DFT results

Ga2Ir2Th3 in Immm was studied in r2SCANh, where its magnetic moment equals 0.00 μB/atom.

Within r2SCAN meta-GGA, ZrTiMoMn3 in P63mc is found to have a bulk modulus of 112 GPa.

Within r2SCAN meta-GGA, SnCrS2 in P2/c is found to have a magnetic moment of 0.00 μB/atom.

CrTi15C13 in R3m was studied in DFT (PBEsol), where its volume equals 10.8 Å³/atom.

Ga2CrV4Ti in P42/mcm was studied in r2SCAN meta-GGA, where its volume equals 14.3 Å³/atom.

KP3I4 in P-1 was studied in r2SCAN+rVV10, where its density equals 3.82 g/cm³ and its cohesive energy equals 2.59 eV/atom.

Fe4CoNiPd2Al8 in P4/mmm was studied in r2SCAN+rVV10, where its shear modulus equals 97 GPa and its Young's modulus equals 240 GPa.

Within r2SCAN+rVV10, Y8C3N in R-3m is found to have a volume of 22.4 Å³/atom.